We ran GGA-PBEsol on LaAu4Sb [F-43m] and found that its resistivity times mean free path, ρλ (mean over directions) is 49.54 10⁻¹⁶ Ω m², its Poisson's ratio (Hill average) is 0.440, its longitudinal speed of sound in a polycrystal is 3.144 km/s, its transverse speed of sound in a polycrystal is 1.028 km/s and its elastic Debye temperature is 126.2 K.

When HfZrMoPd [P4mm] is calculated with GGA-PBEsol, the resistivity times mean free path, ρλ (mean over directions) is 12.64 10⁻¹⁶ Ω m², the resistivity times mean free path, ρλ (in the basal plane) is 11.30 10⁻¹⁶ Ω m², the resistivity times mean free path, ρλ (along c) is 16.53 10⁻¹⁶ Ω m², the Poisson's ratio (Hill average) is 0.343, the longitudinal speed of sound in a polycrystal is 4.668 km/s and the transverse speed of sound in a polycrystal is 2.280 km/s.

We ran GGA-PBEsol on MgPd2Zn [P4/mmm] and found that its resistivity times mean free path, ρλ (mean over directions) is 11.86 10⁻¹⁶ Ω m², its resistivity times mean free path, ρλ (in the basal plane) is 14.78 10⁻¹⁶ Ω m², its resistivity times mean free path, ρλ (along c) is 8.494 10⁻¹⁶ Ω m², its Poisson's ratio (Hill average) is 0.332, its longitudinal speed of sound in a polycrystal is 4.757 km/s and its transverse speed of sound in a polycrystal is 2.385 km/s.

We ran r²SCAN on IrRhSn4 [P4/mmm] (remark: doubtful) and found that its resistivity times mean free path, ρλ (mean over directions) is 13.80 10⁻¹⁶ Ω m² and its resistivity times mean free path, ρλ (along c) is 15.60 10⁻¹⁶ Ω m².

We ran GGA-PBEsol on ZrTaRu [I4mm] and found that its resistivity times mean free path, ρλ (mean over directions) is 14.39 10⁻¹⁶ Ω m², its resistivity times mean free path, ρλ (in the basal plane) is 12.06 10⁻¹⁶ Ω m², its resistivity times mean free path, ρλ (along c) is 23.43 10⁻¹⁶ Ω m², its Poisson's ratio (Hill average) is 0.298, its longitudinal speed of sound in a polycrystal is 5.188 km/s and its transverse speed of sound in a polycrystal is 2.780 km/s.

When NbPt3 [P4/mmm] is calculated with GGA-PBEsol, the resistivity times mean free path, ρλ (mean over directions) is 6.436 10⁻¹⁶ Ω m², the resistivity times mean free path, ρλ (in the basal plane) is 5.258 10⁻¹⁶ Ω m², the resistivity times mean free path, ρλ (along c) is 11.66 10⁻¹⁶ Ω m², the Poisson's ratio (Hill average) is 0.327, the longitudinal speed of sound in a polycrystal is 4.706 km/s and the transverse speed of sound in a polycrystal is 2.387 km/s.

We ran GGA-PBEsol on TaNbMoAl [P4mm] and found that its resistivity times mean free path, ρλ (mean over directions) is 12.93 10⁻¹⁶ Ω m², its resistivity times mean free path, ρλ (in the basal plane) is 11.46 10⁻¹⁶ Ω m², its resistivity times mean free path, ρλ (along c) is 17.36 10⁻¹⁶ Ω m², its Poisson's ratio (Hill average) is 0.322, its longitudinal speed of sound in a polycrystal is 5.425 km/s and its transverse speed of sound in a polycrystal is 2.779 km/s.

We ran GGA-PBEsol on Lu2GaTe [R-3m] and found that its resistivity times mean free path, ρλ (mean over directions) is 22.22 10⁻¹⁶ Ω m², its resistivity times mean free path, ρλ (in the basal plane) is 17.34 10⁻¹⁶ Ω m², its resistivity times mean free path, ρλ (along c) is 50.82 10⁻¹⁶ Ω m², its Poisson's ratio (Hill average) is 0.292, its longitudinal speed of sound in a polycrystal is 3.453 km/s and its transverse speed of sound in a polycrystal is 1.872 km/s.

When SbAuNiSn [P3m1] is calculated with GGA-PBEsol, the resistivity times mean free path, ρλ (mean over directions) is 11.36 10⁻¹⁶ Ω m², the resistivity times mean free path, ρλ (in the basal plane) is 9.872 10⁻¹⁶ Ω m², the resistivity times mean free path, ρλ (along c) is 16.24 10⁻¹⁶ Ω m², the Poisson's ratio (Hill average) is 0.343, the longitudinal speed of sound in a polycrystal is 3.887 km/s and the transverse speed of sound in a polycrystal is 1.901 km/s.

We ran GGA-PBEsol on BaAgCuSi [R3m] and found that its resistivity times mean free path, ρλ (mean over directions) is 16.42 10⁻¹⁶ Ω m², its resistivity times mean free path, ρλ (in the basal plane) is 13.29 10⁻¹⁶ Ω m², its resistivity times mean free path, ρλ (along c) is 30.98 10⁻¹⁶ Ω m², its Poisson's ratio (Hill average) is 0.308, its longitudinal speed of sound in a polycrystal is 3.826 km/s and its transverse speed of sound in a polycrystal is 2.014 km/s.

When MgSc2Zr [P4/mmm] is calculated with GGA-PBEsol, the resistivity times mean free path, ρλ (mean over directions) is 13.58 10⁻¹⁶ Ω m², the resistivity times mean free path, ρλ (in the basal plane) is 11.24 10⁻¹⁶ Ω m², the resistivity times mean free path, ρλ (along c) is 23.32 10⁻¹⁶ Ω m², the Poisson's ratio (Hill average) is 0.274, the longitudinal speed of sound in a polycrystal is 5.198 km/s and the transverse speed of sound in a polycrystal is 2.902 km/s.

When HfPtAg2 [I4/mmm] is calculated with GGA-PBEsol, the resistivity times mean free path, ρλ (mean over directions) is 17.93 10⁻¹⁶ Ω m², the resistivity times mean free path, ρλ (in the basal plane) is 13.38 10⁻¹⁶ Ω m², the resistivity times mean free path, ρλ (along c) is 56.20 10⁻¹⁶ Ω m², the Poisson's ratio (Hill average) is 0.357, the longitudinal speed of sound in a polycrystal is 4.071 km/s and the transverse speed of sound in a polycrystal is 1.919 km/s.